First-principles data

compound, space group, system, theory, remark, result
ordered Ga0.25Al0.75P, P-43m, "tantalum atom occupying an aluminum lattice site (Ta_Al), ordered alloy", r2SCAN with HSE06 band edges, -, zero phonon line (hole capture at charge 0) 1.31 eV; relaxation energy (hole capture at charge 0) 0.15 eV; mean phonon energy (hole capture at charge 0) 45 meV; lower bound on the Huang Rhys factor (hole capture at charge 0) 3.3; classical barrier to nonradiative capture (hole capture at charge 0) 2.20 eV; emission width at 300 K (hole capture at charge 0) 0.23 eV
orthorhombic antimony triselenide, -, "platinum atom occupying an antimony lattice site (Pt_Sb), Wyckoff position 4c, coordinated by 6 Se at an average distance of 2.95 Å, most favourable growth conditions, Δμ_Pt = -0.86 eV and Δμ_Sb = -0.37 eV relative to the elemental phases", r2SCAN+rVV10 with HSE06 band edges, not checked against measurements, formation energy with Fermi level at valence band top (charge +3) 0.39 eV; formation energy with Fermi level at valence band top (charge +2) 1.08 eV; formation energy with Fermi level at valence band top (charge +1) 0.93 eV; formation energy with Fermi level at valence band top (charge 0) 1.66 eV; formation energy with Fermi level at valence band top (charge -1) 1.75 eV; formation energy with Fermi level at valence band top (charge -2) 3.36 eV
"Pd_Ni in δ-Ni2Si(100) (Ni-terminated, 0.7 Å below the surface)", -, axis convention b < a < c, RPBE on rescaled rev-vdW-DF2 geometries, the same calculation in rev-vdW-DF2 missed its lab check on pure metals; the clean slab may be magnetic, "substitution energy (Pd taken from solid Pd, Ni returned to ferromagnetic solid Ni) -0.31 eV"
freestanding (001)-oriented nonpolar Pbcn Hf0.5Zr0.5O2 thin film with a thickness of 4 cation layers, -, "indexed with a = 5.0 Å, b = 5.7 Å, c = 5.2 Å, alternating Hf/Zr layers, no adsorbates", LDA on r2SCAN+rVV10 geometries, not checked against measurements; it may have no barrier to the lower form; only metastable, surface energy (mean of both faces) 1.79 J/m2; energy relative to the bulk monoclinic (P21/c) phase 981.0 meV per cation; magnitude of the difference between its faces' vacuum levels 0.00 eV
reaction Ir(CH2CHCH2)(CO)3* + O* → Ir(CH2CHCH)(CO)3* + OH* on the Ir(100) surface, -, -, rev-vdW-DF2, this method puts whole depositions too far uphill, reaction energy (each species adsorbed separately) -0.50 eV
bare Rh(111), -, "ordered monolayer of the carboxylic acid C8H8O2 (R-COOH → RCOO* + ½ H2, R = benzyl), 3.22 molecules per nm², 1 per cell", BEEF-vdW on rev-vdW-DF2 geometries, this kind of calculation missed its lab check; such changes were mostly too negative, change in work function on coating -1.02 eV
titanium monocarbide, Fm-3m, "neutral titanium vacancy (V_Ti), chemical-potential range limited by precipitation of the pure elements or by vacancies forming spontaneously, without other compounds as competing phases", PBEsol on r2SCAN geometries, not checked against measurements; the vacancy reconstructs, formation energy (Ti-rich) 4.61 eV; formation energy (C-rich) 3.94 eV
β-Ga2O3, C2/m, "Si on Ga's site next to Zn on Ga's site, charge +1, spin 1/2, on the Ga site with 4 O at a mean 1.84 Å and the Ga site with 4 O at a mean 1.84 Å, about C1 symmetry, nucleus: Ga with 4 O at 1.82 to 1.87 Å, 3.25 Å from the atom with the most spin", HSE06, "the sign means little, as η is near 1", quadrupole coupling eQVzz/h of ⁶⁹Ga 19.4 MHz; field-gradient asymmetry η 0.91
monoclinic arsenic tritelluride, -, "calcium atom occupying an arsenic lattice site (Ca_As), 4i site, CN = 3 (Te), d_avg = 2.67 Å, each μ equal to that of the pure element", HSE06, not checked against measurements, formation energy with Fermi level in mid gap -2.97 eV; most stable charge with Fermi level in mid gap -1 e; formation energy with Fermi level at valence band top (charge +1) -2.66 eV; formation energy with Fermi level at valence band top (charge -1) -2.60 eV
zinc-blende ZnS, F-43m, "Al on Zn's site next to interstitial H, charge 0, C3v symmetry, local vibrational mode: the 2nd highest of 5, a bend or wag of H across its bond to Al, 2-fold degenerate", HSE06 at r2SCAN's lattice, -, "harmonic wavenumber (64-site cell, one k-point) 922 cm-1"
clean Al(111), -, "ordered monolayer of the alcohol C12H26O (R-OH → RO* + ½ H2, R = dodecyl), 4.15 × 10¹⁴ molecules/cm², 2 per cell", optB88-vdW on rev-vdW-DF2 geometries, not checked against measurements; noisy by about 0.05 eV, work function of the uncoated surface 4.21 eV
zinc-blende InP, F-43m, "P on In's site next to a vacancy of In, charge 0, spin 1/2, about Cs symmetry, nucleus: P with 4 P at 2.18 to 2.27 Å, part of the defect, 6.6 Å from the atom with the most spin", DD-PBE0 on HSE06 geometries, "a lower, rearranged state exists", net spin on the atom (in its Voronoi cell) 0.000 electrons
D1a WNi4, -, -, RPBE, not checked against measurements, ballistic conductance per area (across the (001) plane) 0.724 ×10¹⁵ S/m²; ballistic conductance per area (across the (100) plane) 0.535 ×10¹⁵ S/m²; ballistic conductance per area (across the (110) plane) 0.537 ×10¹⁵ S/m²; ballistic conductance per area (across the (101) plane) 0.677 ×10¹⁵ S/m²; ballistic conductance per area (across the (111) plane) 0.654 ×10¹⁵ S/m²; ballistic conductance per area (mean over all planes) 0.602 ×10¹⁵ S/m²
monoclinic hafnia, -, "complex formed by a sulfur atom occupying an oxygen lattice site and a niobium atom occupying a hafnium lattice site (S_O–Nb_Hf), charge +1, on the O site with 3 Hf at 2.04 to 2.14 Å, atom: Hf with 6 O at 2.03 to 2.25 Å and 1 S at 2.57 Å, 2.6 Å from the defect", r2SCAN, -, Bader charge of Hf (ground state) 2.59 e; change in the Bader charge of Hf (from the perfect crystal) -0.06 e
alpha-Al2O3, R-3c, "Mg on Al's site next to Si on Al's site, charge +1, spin 1/2, about C1 symmetry, nucleus: Mg with 6 O at 1.93 to 2.33 Å, part of the defect, 2.33 Å from the atom with the most spin", PBEsol on HSE06 geometries, -, quadrupole coupling eQVzz/h of ²⁵Mg 8.09 MHz; net spin on the atom (in its Voronoi cell) 0.004 electrons
clean Cu(110), -, "ordered monolayer of the thiol C12H26S (R-SH → RS* + ½ H2, R = dodecyl)", optB88-vdW on rev-vdW-DF2 geometries, this kind of calculation missed its lab check; without the metal adatoms that real thiolates bind, "packing density with the lowest energy per molecule (out of 3.72, 4.46 and 5.58) 5.58 molecules/nm²"
clean rutile SnO2(110) slab, -, "ordered monolayer of the phosphonic acid C7H9O3P (R-PO(OH)2 → RPO3H* + H*, R = benzyl, H* on a surface anion), 2.33 × 10¹⁴ molecules/cm², 1 per cell", optB88-vdW on rev-vdW-DF2 geometries, "this kind of calculation missed its lab check; sensitive to the slab's thickness; such changes were mostly too negative; protons moved, so the layer isn't quite the equation's product", "change in work function on coating (the step in the vacuum level, with no band bending) -1.04 eV"
isolated H atom on the clean (101) surface of anatase-phase TiO2, -, -, transition-state theory on r2SCAN+rVV10, this method missed its lab check on barriers, rate per path of hopping in the easiest direction (25 °C) 110 s⁻¹; rate per path of hopping in the easiest direction (100 °C) 17000 s⁻¹; rate per path of hopping in the easiest direction (250 °C) 5.8e+06 s⁻¹; rate per path of hopping in the easiest direction (400 °C) 1.5e+08 s⁻¹
wet chemical oxidation of the In-P bond in InP (cluster model In(OH)2(H2O)-PH2) by aqueous Cl2, -, "explicit solvation by 3 extra waters, 1 molar etchant, oxidation in more than one elementary step", ωB97M-V/C-PCM//B3LYP-D4, "this method missed its lab check; no saddle was found, so a constrained structure stands in for it; includes the metal's uptake of water; the metal may hold too few waters", "Gibbs energy of the first transition state relative to the separated reactants (P-Cl forms and Cl-Cl breaks, 25 °C) -16.5 kJ/mol"
interstitial H near the interface of Al2O3 on cation-terminated In0.5Ga0.5As(001), -, "4.3 Å into the In0.5Ga0.5As from interface 1, the upper cation-terminated (001) face of In0.5Ga0.5As against Al2O3, bonded to 1 As at charge +1, bonded to 1 Ga at charge -1, Fermi level at the VBM of In0.5Ga0.5As, against H2 molecules", HSE06, one site in one model; not checked against measurements, formation energy (charge 0) 1.73 eV; formation energy (charge -1) 2.09 eV
a-In–Ga–Zn–O with cation ratio In:Ga:Zn = 1:2:1, -, "Zn atom (bonded to 4 O; 3.04 Å from the defect) at an O vacancy with one H 2.4 Å away (charge -1; as H on metal; the missing O was bonded to 3 Ga; the metals nearest to the vacant site are Ga at 1.4 Å, Zn at 2.0 Å, Ga at 2.3 Å, Zn at 3.0 Å and Ga at 3.2 Å)", r2SCAN, "such values missed their lab check; a learned potential made the glass; metals trap two of the electrons, and in HSE06 such forms are almost never as stable as charge +1", quadrupole coupling C_Q of ⁶⁷Zn -19.8 MHz; field-gradient asymmetry η 0.38
"Si3Ge:O (P-4m2, [O] = 7.5×10²⁰ cm⁻³, 2.08% of Si sites)", -, "ordered-alloy crystal, periodically repeated neutral dopant, C2v site next to 2 Si and 2 Ge, fixed undoped r2SCAN cell, no spin–orbit coupling", LAK on r2SCAN geometries, not checked against measurements, energy of the conduction valley at 0.33 of the way from Γ to Z relative to the band edge (undoped host) 0.156 eV
Si(110) slab whose topmost Si atoms each carry one H, -, "reaction Si-H* + Si2Cl6 → Si-Si(SiCl3)Cl2* + HCl (ligand exchange on a hydrogen-ended surface; SiCl3 = trichlorosilyl), 1.25 nm² supercell", transition-state theory on HSE06-D3(BJ)//r2SCAN+rVV10, not checked against measurements, "log10 of the rate constant of crossing the barrier in s⁻¹ (from the adsorbed state, 300 °C) -8.6; log10 of the rate constant of crossing the barrier in s⁻¹ (from the adsorbed state, 400 °C) -5.4"
the aqueous equilibrium [B(H3SiO4)(OH)2] + H4SiO4 ⇌ [B(H3SiO4)2(OH)] + H2O, -, "ligand, in any protonation state: silicate", ωB97M-V/SMD//B3LYP-D4 with no outer waters, "not checked against measurements, and ωB97M-V/SMD's mean absolute error on binding constants is 9.3 log units", log10 of the equilibrium constant at 25 °C -2.5; standard Gibbs energy of reaction at 25 °C 14.0 kJ/mol